First-principles data

Crystal, Space group, System, Functional, Net moment [μB per atom]
Fe2HfO4, Fd-3m, -, GGA-PBEsol, 1.14
Ag2CrMn3O8, R-3m, -, r²SCAN, 0.93
VCrSe2, C2/m, -, SCAN, 0.00
Co3Pd2, I4/mmm, ferromagnetic order, SCAN, 1.28
La2Ni2In, Pbam, -, GGA-PBE, 0.00
Fe4Co3Ni, Cmmm, biaxially strained by -0.5% in the (001) plane, WC, 2.07
Sr6Cr5PtO18, P3m1, -, r²SCAN, 0.03
MgTi2O4 spinel, Fd-3m, biaxially strained by +1% in the (001) plane, GGA-PBEsol, 0.05